We ran DD-PBE0 on HSE06 geometries on the point defect v_Al in θ-Al₂O₃ (charge -1, spin 1, on the Al site with 4 O at a mean 1.77 Å, about C2h symmetry, nucleus: O with 4 Al at 1.80 to 2.05 Å, 2.62 Å from the atom with the most spin, mean of 4 alike) and found that its isotropic hyperfine parameter a for ¹⁷O is -3.92 MHz, its b(¹⁷O) in A∥ = a + 2b is -2.58 MHz, its CQ(¹⁷O) is -0.98 MHz and its spin-up minus spin-down electron count in the atom's Voronoi cell is 0.026 electrons.